Simulation summary

| Formula | Space group | Theory | Result |
|---|---|---|---|
| Cs5PuO6 | C2/m | r2SCAN+U | mean atoms-in-molecules (AIM) basin volume for Cs 34.3 Å^3; mean atoms-in-molecules (AIM) basin volume for Pu 13.3 Å^3; mean atoms-in-molecules (AIM) basin volume for O 16.2 Å^3 |
| orthorhombic AgGaSn | Imm2, #44 | DFT-r2SCAN | mean atoms-in-molecules (AIM) basin volume for Ag 19.3 Å^3; mean atoms-in-molecules (AIM) basin volume for Ga 19.3 Å^3; mean atoms-in-molecules (AIM) basin volume for Sn 26.6 Å^3 |
| hexagonal Sb₃NS₃ | P6₃/m, #176 | r2SCAN+rVV10 | mean atoms-in-molecules (AIM) basin volume for Sb 22.3 Å^3; mean atoms-in-molecules (AIM) basin volume for N 15.3 Å^3; mean atoms-in-molecules (AIM) basin volume for S 28.1 Å^3 |
| monoclinic Y₄GaBi | C2/c, #15 | DFT-r2SCAN | mean atoms-in-molecules (AIM) basin volume for Y 23.4 Å^3; mean atoms-in-molecules (AIM) basin volume for Ga 33.6 Å^3; mean atoms-in-molecules (AIM) basin volume for Bi 45.4 Å^3 |
| triclinic Ag(C₆H₆N₄)(PF₆) | P-1, #2 | r2SCAN+rVV10 | mean atoms-in-molecules (AIM) basin volume for Ag 21.7 Å^3; mean atoms-in-molecules (AIM) basin volume for C 9.2 Å^3; mean atoms-in-molecules (AIM) basin volume for P 2.1 Å^3; mean atoms-in-molecules (AIM) basin volume for N 12.1 Å^3; mean atoms-in-molecules (AIM) basin volume for H 5.2 Å^3; mean atoms-in-molecules (AIM) basin volume for F 14.6 Å^3 |
| triclinic Ta₂V₄W₅ | P-1, #2 | DFT-r2SCAN | mean atoms-in-molecules (AIM) basin volume for Ta 16.3 Å^3; mean atoms-in-molecules (AIM) basin volume for V 11.5 Å^3; mean atoms-in-molecules (AIM) basin volume for W 18.0 Å^3 |
| orthorhombic calcium zirconium sulfide (CaZrS₃) | Pnma, #62 | DFT-r2SCAN | mean atoms-in-molecules (AIM) basin volume for Ca 13.0 Å^3; mean atoms-in-molecules (AIM) basin volume for Zr 12.7 Å^3; mean atoms-in-molecules (AIM) basin volume for S 26.2 Å^3 |
| rhombohedral Zn₆Ga₈Sn | R-3, #148 | DFT-r2SCAN | mean atoms-in-molecules (AIM) basin volume for Zn 16.1 Å^3; mean atoms-in-molecules (AIM) basin volume for Ga 17.7 Å^3; mean atoms-in-molecules (AIM) basin volume for Sn 25.8 Å^3 |
| orthorhombic NiCu₃ | Pmmm, #47 | DFT-r2SCAN | mean atoms-in-molecules (AIM) basin volume for Ni 11.3 Å^3; mean atoms-in-molecules (AIM) basin volume for Cu 11.1 Å^3 |
| trigonal KAgHfF₆ | P312, #149 | DFT-r2SCAN | mean atoms-in-molecules (AIM) basin volume for K 20.8 Å^3; mean atoms-in-molecules (AIM) basin volume for Ag 21.5 Å^3; mean atoms-in-molecules (AIM) basin volume for Hf 9.7 Å^3; mean atoms-in-molecules (AIM) basin volume for F 17.5 Å^3 |
| orthorhombic Tm₂AlSi₂ | Immm, #71 | DFT-r2SCAN | mean atoms-in-molecules (AIM) basin volume for Tm 16.2 Å^3; mean atoms-in-molecules (AIM) basin volume for Al 14.1 Å^3; mean atoms-in-molecules (AIM) basin volume for Si 25.3 Å^3 |
| orthorhombic Ca₃Al₅ | Cmcm, #63 | DFT-r2SCAN | mean atoms-in-molecules (AIM) basin volume for Ca 15.5 Å^3; mean atoms-in-molecules (AIM) basin volume for Al 29.1 Å^3 |
| orthorhombic ScZrPt₂ | Amm2, #38 | DFT-r2SCAN | mean atoms-in-molecules (AIM) basin volume for Sc 10.5 Å^3; mean atoms-in-molecules (AIM) basin volume for Zr 13.6 Å^3; mean atoms-in-molecules (AIM) basin volume for Pt 25.7 Å^3 |
| monoclinic Mn₂PdAu₂ | C2/m, #12 | DFT-r2SCAN | mean atoms-in-molecules (AIM) basin volume for Mn 11.4 Å^3; mean atoms-in-molecules (AIM) basin volume for Pd 17.2 Å^3; mean atoms-in-molecules (AIM) basin volume for Au 19.8 Å^3 |
| monoclinic CaPdO₃ | P2₁/m, #11 | DFT-r2SCAN | mean atoms-in-molecules (AIM) basin volume for Ca 10.9 Å^3; mean atoms-in-molecules (AIM) basin volume for Pd 11.1 Å^3; mean atoms-in-molecules (AIM) basin volume for O 11.5 Å^3 |
| AgIn12Bi3 | P4/mmm | DFT-r2SCAN | mean atoms-in-molecules (AIM) basin volume for Ag 22.1 Å^3; mean atoms-in-molecules (AIM) basin volume for In 26.1 Å^3; mean atoms-in-molecules (AIM) basin volume for Bi 33.9 Å^3 |